LAK ΔSCF on r²SCAN geometries predicts that an O atom (neighbours Zn at 1.99 Å (which has 4 O), In at 2.04 Å (4 O), In at 2.10 Å (5 O); 2.31 Å from the defect) at an O vacancy (charge +2; the missing O was bonded to 2 In, 1 Ga and 1 Zn; nearest metals In at 2.3 Å, Zn at 2.4 Å, In at 2.4 Å, Ga at 2.7 Å and Zn at 3.2 Å) in amorphous phase of InGaZnO4 (3 K/ps quench) (remark: not checked against measurements; a learned potential made the glass; without the cell's charged background, about 0.2 eV higher per unit of positive charge) has a ΔBE(O 1s) relative to the O mean in the defect-free film of 0.39 eV.